{"formula": "BiSbSeTe2", "case": "sheet, bilayer, one layer rotated by 180°, Te directly above Se", "xc": "PBE+D3(BJ)", "remark": "doubtful", "ionization energy [eV]": 4.80}
{"formula": "NiPtSiGe", "sg": "P21", "case": "periodic 2/2 multilayer", "xc": "DFT-LDA", "mean density of states in a window of roughly ±0.4 eV centred on EF [states/eV per atom]": 0.313}
{"formula": "ZrHfN2", "sg": "P-6m2", "xc": "PET-MAD-S 1.6 (machine-learned potential)", "E_form [eV atom⁻¹]": -1.95}
{"formula": "NiCoIr2Ru4", "sg": "Pmmn", "case": "periodic 2/2 multilayer", "xc": "DFT (PBE)", "E_form [eV atom⁻¹]": 0.07}
{"formula": "HfZr", "sg": "P-6m2", "case": "1 + 1 superlattice", "xc": "PET-OMAD-S (machine-learned potential)", "volume [A^3/atom]": 22.1}
{"formula": "Sn2AuSb2", "sg": "Aea2", "case": "periodic 1/1 multilayer", "xc": "DFT (PBE)", "mass density [g cm⁻³]": 8.410, "avg. NN distance rNN [Å]": 2.943, "a-axis lattice constant [Å]": 6.673, "b [Å]": 6.624, "cell parameter along the c axis [Å]": 12.11, "mean Sn–neighbor distance (4 nearest neighbors) [Å]": 3.031}
{"formula": "tin diselenide", "case": "sheet, bilayer, 180° twist, Se on top of Se", "xc": "PBE+D3(BJ)", "calculated minimum direct band gap [eV]": 0.980}
{"formula": "SnZrSe2S2", "sg": "P2/m", "case": "periodic 2/2 multilayer", "xc": "PBE+D3(BJ)", "E_form [eV atom⁻¹]": -0.90}
{"formula": "SnPbSTe", "sg": "R3m", "xc": "DFT (PBE)", "E_form [eV atom⁻¹]": -0.39}
{"formula": "MoGeSi", "sg": "Cmcm", "xc": "DFT-LDA", "mass density [g cm⁻³]": 7.849, "avg. NN distance rNN [Å]": 2.608, "a-axis lattice constant [Å]": 4.573, "b [Å]": 7.962, "cell parameter along the c axis [Å]": 4.570, "mean Mo–neighbor distance (10 nearest neighbors) [Å]": 2.640}
{"formula": "AgCo3", "sg": "P63/mmc", "xc": "DFT (PBEsol)", "largest atomic spin magnetic moment [μB]": 1.808}
{"formula": "TiHfCN", "sg": "C2/m", "case": "periodic 1/1 multilayer", "xc": "PET-OMat-S (machine-learned potential)", "E_form [eV atom⁻¹]": -1.39}
{"formula": "zirconium disulfide", "case": "sheet, untwisted bilayer, S over a subsurface S site of the other layer", "xc": "DFT-LDA", "ionization energy [eV]": 6.45}
{"formula": "Zr4C2SeS", "sg": "P-3m1", "case": "periodic 2/2 multilayer", "xc": "MACE-MPA-0 (machine-learned potential)", "E_form [eV atom⁻¹]": -1.29}
{"formula": "SnTiLaNaO6", "sg": "P4mm", "case": "periodic 1/1 multilayer", "xc": "SevenNet-l3i5 (machine-learned potential)", "E_form [eV atom⁻¹]": -2.56}
{"formula": "NbNBr", "case": "sheet", "xc": "MS2", "mean density of states in a window of roughly ±0.2 eV centred on EF [states/eV per atom]": 1.252}